First-principles data

β-N4Si3, point defect P_N, 3-coordinate N site, mean N–Si bond length 1.74 Å, spin-only moments 1 μB (charge -1) and 0 μB (charge -2), charge -2 in a higher-lying local minimum; HSE06 hybrid DFT (remark: one charge is never the lowest (negative U); from an extrapolated curve; such barriers missed their lab check, and real ones can be far lower); classical activation energy for hole capture at charge -2, from the CC diagram: 2.18 eV
CH3OH* → CH3* + OH* on Si-terminated CoSi2(111); rev-vdW-DF2 (remark: this method missed its lab check); activation energy (Ea) relative to the adsorbed reactant state: 1.13 eV; apparent activation energy relative to the gas-phase reactant: 0.58 eV
initially bare GaN(10-10), after adsorbing 4.1 HCl per nm², 0.99 nm² cell; r²SCAN+rVV10 (remark: from a provisional projection); mean ICOHP per H-N bond, added H with 1 N neighbors: -8.63 eV; mean hydrogen–nitrogen bond order (ICOBI) for added hydrogen bound to 1 N: 0.83
CH2CO(a) → CH2C(a) + O(a) on the Mo(321) facet; rev-vdW-DF2; C–O distance in the transition state, breaking bond: 1.70 Å; imaginary frequency of the transition state (magnitude, rigid slab): 464 cm^-1; Bader charge on the adsorbate in the transition state (net): -1.67 e; ΔZPE‡ (forward): -0.05 eV
vacancy-compensated Li-doped wurtzite ZnO (Li on 8.33% of cation sites, vacancies on 4.17% of O sites), cell and ions relaxed to zero stress, single Zn44Li4O46 SQS cell; HSE06 hybrid DFT (remark: this method missed its lab check); computed band-gap energy (counting any defect levels): 2.50 eV
gas-phase electron-impact dissociative ionization TeO2(OH) + e⁻ → OH⁺ + TeO2 + 2e⁻; ωB97M-V//ωB97X-D3(BJ) (remark: not checked against measurements); reaction threshold energy from thermochemistry at 0 K: 14.64 eV
the reaction cyclo[CH(SiCl)CHCHCHCH]* → cyclo[CH(Si)CHCHCHCH]* + Cl* on Si-terminated hexagonal MoSi2(10-11); RPBE//rev-vdW-DF2 (remark: not checked against measurements); ΔE_rxn (species adsorbed separately): -0.35 eV
pseudomorphic copper on tungsten (100); r²SCAN+rVV10 (remark: this method missed its lab check on wetting; the slab's magnetism may be an artefact); energy per atom to add ML 1, referenced to strain-free bulk metal (negative if wetting): -0.52 eV; differential formation energy per atom of monolayer 2 (reference: unstrained bulk metal): -0.26 eV; differential formation energy per atom of monolayer 3 (reference: unstrained bulk metal): 0.26 eV; excess surface energy of the monolayer-covered substrate over the bare substrate, bulk-metal reference: -0.83 J/m^2; energy released per atom on forming the first monolayer from free gas-phase atoms (positive if exothermic): 4.65 eV; energy per atom to bury the first monolayer beneath the top substrate layer: 1.61 eV
reaction Hf(N(CH3)2)(NH2)* → Hf(HN(CH3)2)(NH)* on Hf/N-terminated HfN(100); rev-vdW-DF2 (remark: the program warned about an electronic state); N–H distance in the transition state, breaking bond: 1.33 Å; r(N···H) of the newly forming bond in the transition structure: 1.37 Å; imaginary frequency of the transition state (magnitude, rigid slab): 1428 cm^-1; Bader charge on the adsorbate in the transition state (net): -0.16 e; ΔZPE‡ (forward): -0.12 eV
gas-phase electron-impact dissociative ionization e + MoF4(NH2) → MoF4⁺ + NH2 + 2e; PBE0-D3(BJ)//ωB97X-D3(BJ) (remark: not checked against measurements); reaction threshold energy from thermochemistry at 0 K: 12.42 eV
alpha-Al2O3 in R-3c, P on O's site, net spin 1 μB at charge +2 and 0 μB at charge +1, in a metastable form at charge +1; r2SCAN meta-GGA (remark: one charge is never the lowest (negative U); such values missed their lab check); Franck–Condon shift dFC in charge state +2, from the geometry of charge state +1: 1.32 eV; Huang–Rhys factor S for relaxation in charge state +2 from the geometry of charge state +1: 26; effective phonon frequency ħΩ for charge state +2 in the +2/+1 configuration coordinate diagram: 41 meV; Franck–Condon shift dFC in charge state +1, from the geometry of charge state +2: 1.51 eV; Huang–Rhys factor S for relaxation in charge state +1 from the geometry of charge state +2: 30; effective phonon frequency ħΩ for charge state +1 in the +2/+1 configuration coordinate diagram: 42 meV
amorphous In-Zn oxide (In:Zn = 5:1), O atom (bonded to 4 In; 2.89 Å from the defect) at an O vacancy holding two H (charge 0; as two H on metals; the missing O was bonded to 4 In and 1 Zn; nearest metals Zn at 1.7 Å, In at 2.4 Å, In at 2.6 Å, In at 2.7 Å and In at 2.7 Å); r2SCAN meta-GGA (remark: such values missed their lab check; a learned potential made the glass); ¹⁷O C_Q: 1.72 MHz; EFG asymmetry parameter η: 0.50